Simulation summary

formula  system  theory  remark  net Bader charge on the adsorbate [e]  work function change on adsorption [eV]  highest harmonic wavenumber of the adsorbate [cm-1]
HI adsorbed on Ru(0001) precovered with 7.9 Cl per nm²  1.02 nm² cell  rev-vdW-DF2  an adsorbed state may be short-lived  0.02  0.10  2174